{"formula": "Cr3Ni", "sg": "Pm-3n", "xc": "r²SCAN", "lattice constant a [Å]": 4.448, "density [g/cm³]": 8.104, "mean distance to the nearest neighbour [Å]": 2.289, "shortest distance from Ni to its first shell of neighbours [Å]": 2.486, "longest distance from Ni to its first shell of neighbours [Å]": 2.486}
{"formula": "cubic palladium diselenide", "case": "external pressure of 15 GPa", "xc": "r²SCAN", "lattice constant a [Å]": 5.988, "density [g/cm³]": 8.178, "mean distance to the nearest neighbour [Å]": 2.421, "shortest distance from Pd to its first shell of neighbours [Å]": 2.503, "longest distance from Pd to its first shell of neighbours [Å]": 2.503, "change in volume [%]": -11.47, "experimental value": "PdSe2 (distorted pyrite-type orthorhombic, Pbca) at ambient pressure: density 6.77 g/cm³"}
{"formula": "CaO3Pd", "sg": "P6_3/mmc", "case": "external pressure of 12 GPa", "xc": "HSE", "lattice constant a [Å]": 5.083, "lattice constant c [Å]": 5.143, "density [g/cm³]": 5.612, "mean distance to the nearest neighbour [Å]": 2.073, "shortest distance from O to its first shell of neighbours [Å]": 1.956, "longest distance from O to its first shell of neighbours [Å]": 1.956}
{"formula": "trigonal Cr5S6", "xc": "r²SCAN", "remark": "not the ground state", "lattice constant a [Å]": 6.091, "lattice constant c [Å]": 11.71, "density [g/cm³]": 3.993, "mean distance to the nearest neighbour [Å]": 2.464, "experimental value": "a = 5.982, c = 11.509 Å (hP22), density 4.26 g/cm³ (trigonal)"}